r²SCAN molecular dynamics run on Ga1 P1 (space group F-43m), Ga recoil, bonded to 4 P, 144-atom cell at 0 K, kicked along [-1 0.15 0.55], 46° from pointing at a bonded neighbour, on a line that passes 1.1 Å from the P atom 4.4 Å ahead, one trajectory after a recoil of 27.1 eV finished: distance of the struck atom from its site (at 654.74 fs) = 6.35 Å, distance of the struck atom from its site (at 978.23 fs) = 6.51 Å
r²SCAN molecular dynamics run on S2 W1, S recoil, 2H polytype, bonded to 3 W, 150-atom cell at 0 K, at r2SCAN+rVV10's lattice, kicked along [-0.11 -0.89 1 -0.55], 104° from pointing at a bonded neighbour, on a line that passes 1.1 Å from the S atom 4.7 Å ahead, one trajectory after a recoil of 15.7 eV finished: distance of the struck atom from its site (at 442.03 fs) = 5.35 Å
r²SCAN molecular dynamics run on Sb2 Te3, Te recoil, tetradymite structure, bonded to 6 Sb, 140-atom cell at 0 K, at r2SCAN+rVV10's lattice, kicked about 3° off [11-20], 45° from pointing at a bonded neighbour, on a line that passes 0.2 Å from the Te atom 4.3 Å ahead, one trajectory after a recoil of 22.6 eV finished: distance of the struck atom from its site (at 882.11 fs) = 4.06 Å, distance of the struck atom from its site (at 1324.61 fs) = 4.06 Å
r²SCAN molecular dynamics run on Al1 As1 (space group F-43m), As recoil, bonded to 4 Al, 144-atom cell at 0 K, kicked along [0.75 0.4 1], 54° from pointing at a bonded neighbour, on a line that passes 1.4 Å from the As atom 3.8 Å ahead, one trajectory after a recoil of 17.2 eV finished: distance of the struck atom from its site (at 674.3 fs) = 5.10 Å
r²SCAN molecular dynamics run on Ga1 N1 (space group P6_3mc), Ga recoil, wurtzite structure, bonded to 4 N, 192-atom cell at 0 K, kicked about 3° off [11-20], 33° from pointing at a bonded neighbour, on a line that passes 0.2 Å from the Ga atom 3.2 Å ahead, one trajectory after a recoil of 74 eV (remark: the pseudopotentials are a few % off in the closest collision) finished: distance of the struck atom from its site (at 5.51 fs) = 0.78 Å, distance of the struck atom from its site (at 7.94 fs) = 1.09 Å, distance of the struck atom from its site (at 11.37 fs) = 1.51 Å, distance of the struck atom from its site (at 17.04 fs) = 2.07 Å, distance of the struck atom from its site (at 25.77 fs) = 2.40 Å, distance of the struck atom from its site (at 38.92 fs) = 2.50 Å